Computed values

1. trigonal TaW₄MoN₆ (P3m1, trigonal), neutral N vacancy (V_N) (site 3 of 6), 48-atom cell, from the pure elements: r²SCAN defect formation energy 1.22 eV
2. monoclinic Pd₃Au₂Al (C2/m, monoclinic), neutral Au vacancy (V_Au) (site 3 of 3), 36-atom cell, from the pure elements: MS-B86bl (remark: doubtful: it includes the strain energy of another functional's geometry) defect formation energy 1.29 eV
3. In3GaAs4 (P-4m2), neutral In-on-Ga antisite, 32-atom cell, from the pure elements: r²SCAN defect formation energy 0.00 eV
4. tetragonal TiTa₂W₅ (I4/mmm, tetragonal), neutral W vacancy (V_W) (next to 8 W), 32-atom cell, from the pure elements: r²SCAN+SOC (remark: doubtful: it includes the strain energy of another functional's geometry) defect formation energy 5.12 eV
5. tetragonal BaIrNiAs₂ (I-4m2, tetragonal), neutral interstitial Ni (Niᵢ), 25-atom cell, from the pure elements: r²SCAN+rVV10 defect formation energy 1.12 eV
6. CdSnWO6 (P42nm), neutral O vacancy (4-fold site), 36-atom cell, from the pure elements: r²SCAN+D3(BJ)-ATM defect formation energy 4.01 eV
7. monoclinic ordered Ga₀.₈Al₀.₂Sb (Cm, monoclinic), neutral Sb vacancy (V_Sb) (site 4 of 5), 30-atom cell, from the pure elements: PBEsol (remark: doubtful) defect formation energy 2.60 eV
8. tetragonal Sc₄BiSb₂ (I-42d, tetragonal), neutral interstitial Sc (Scᵢ), 28-atom cell, from the pure elements: r²SCAN defect formation energy 2.77 eV
9. tetragonal Ca₈Y (I4/mmm, tetragonal), neutral Y on the Ca site (Y_Ca) (next to 10 Ca and 2 Y), 27-atom cell, Ca-rich: HSE06 (remark: doubtful: it includes the strain energy of another functional's geometry) defect formation energy -0.19 eV
10. rhombohedral MnNi₂Al₄ (R-3m, rhombohedral), neutral Mn vacancy (V_Mn), 28-atom cell, from the pure elements: MS-PBEl (remark: doubtful: it includes the strain energy of another functional's geometry) defect formation energy 0.36 eV
11. orthorhombic Ga₅Al₃AsSb₇ (Pmm2, orthorhombic), neutral Ga on the Al site (Ga_Al) (site 3 of 3), 32-atom cell, from the pure elements: HSE06 (remark: doubtful: it includes the strain energy of another functional's geometry) defect formation energy 0.20 eV
12. monoclinic HfPt₂NiSi₄ (Pm, monoclinic), neutral Pt vacancy (V_Pt) (10-fold site), 32-atom cell, from the pure elements: PBEsol defect formation energy 1.40 eV
13. rhombohedral CdAl₂SnO₆ (R3, rhombohedral), neutral Al vacancy (V_Al) (site 1 of 2), 40-atom cell, from the pure elements: r²SCAN defect formation energy 12.21 eV
14. ScZrTi2P2 (I4mm), neutral Ti vacancy, 30-atom cell, from the pure elements: HSE06 (remark: doubtful: it includes the strain energy of another functional's geometry) defect formation energy 1.32 eV
15. orthorhombic W₂RuCuAl₄ (Pmm2, orthorhombic), neutral Cu on the W site (Cu_W) (12-fold site), 32-atom cell, from the pure elements: PET-OMAD-S (machine-learned potential) defect formation energy -0.36 eV
16. KNaLi2S2 (P4mm), neutral Li vacancy, 24-atom cell, from the pure elements: PBEsol defect formation energy 3.24 eV
17. hexagonal La₆RuNi₄Al₃Sn (P-6m2, hexagonal), neutral Ru on the Ni site (Ru_Ni) (12-fold site), 30-atom cell, from the pure elements: HSE06 (remark: doubtful: it includes the strain energy of another functional's geometry) defect formation energy 0.44 eV
18. Sr4ZnIn (P4/mmm), neutral B interstitial, 24-atom cell, from the pure elements: r²SCAN+D3(BJ)-ATM+SOC (remark: doubtful: it includes the strain energy of another functional's geometry) defect formation energy 1.37 eV
19. Hf2ZrS4Te2 (P-3m1), neutral Te vacancy, 36-atom cell, from the pure elements: rVV10 defect formation energy 2.73 eV
20. trigonal Mg₃La₃AuIn₂ (P31m, trigonal), neutral Mg on the In site (Mg_In), 27-atom cell, from the pure elements: r²SCAN defect formation energy 1.58 eV
21. In4Ga3As7 (P1), neutral As vacancy (site 2 of 7), 28-atom cell, from the pure elements: MACE-MPA-0 (machine-learned potential) defect formation energy 2.31 eV
22. Ru2NiAgAl6 (Amm2), neutral Ru vacancy (next to 9 Al, 1 Ni and 4 Ru), 30-atom cell, from the pure elements: optB86b-vdW (remark: doubtful: it includes the strain energy of another functional's geometry) defect formation energy 1.91 eV
23. tetragonal BaRh₂P₂ (I4/mmm, tetragonal), neutral Ba vacancy (V_Ba), 25-atom cell, from the pure elements: LDA defect formation energy 3.15 eV
24. tetragonal FePd₉Ag₂ (P4/mmm, tetragonal), neutral Fe on the Ag site (Fe_Ag), 24-atom cell, from the pure elements: PBEsol defect formation energy -0.13 eV